Calculated properties

EtSH adsorbed on InP(100)-(2×2), ending in P dimers with one H each (coverage 0.72 per nm², intact) was studied in r²SCAN+rVV10, where its shortest nonbonded distance from adsorbate S to surface In equals 3.46 Å.